DFT results

| Formula | Case | Theory | Remark | Result |
|---|---|---|---|---|
| clean (0001) surface of cobalt | reaction C6H17N2Si* + H2O → SiMe2(NMe2)2 + OH* at a full inhibitor layer of bis(dimethylamino)dimethylsilane (bound by SiMe2(NMe2)2 → SiC6H17N2* + ½ H2; 0.7 per nm²), surface cell area 1.47 nm² | r2SCAN+rVV10 | this method missed its lab check on layers' densities and losses | activation barrier (from the adsorbed state) 1.02 eV; transition-state energy (relative to the separated reactants) 0.53 eV; reaction energy (from the separated reactants to the adsorbed products) -1.11 eV; reaction energy (from the separated reactants to the separated products) 0.34 eV; desorption energy of the gaseous product 1.45 eV |
| a-Si3N4 with 4.3 NH2/nm² and 4.3 NH/nm² | reaction N-H* + Ru(dmpd)2 → N-Ru(dmpd)* + Hdmpd (Ru(dmpd)2 = bis(2,4-dimethylpentadienyl)ruthenium), surface cell area 1.16 nm² | optB88-vdW//r2SCAN+rVV10 | r2SCAN+rVV10 missed its lab check on barriers; its edge-sharing tetrahedra may be unusually reactive; one patch of a glass that a learned potential made; the slab has a lower form | activation barrier (from the adsorbed state) 1.09 eV; transition-state energy (relative to the separated reactants) 0.06 eV |